Calculated properties

F-covered amorphous SiO₂ (4.1 F nm⁻²), band of the Si-F stretch of F bonded to Si (mixed with the motion of the slab's own bonds; 4 modes per cell), slab model with a cell area of 1.5 nm²; PBEsol (remark: not checked against measurements; one small patch, and a learned potential made the glass; rough, from few k-points); IIR per cell (in-plane, x + y) 530 km/mol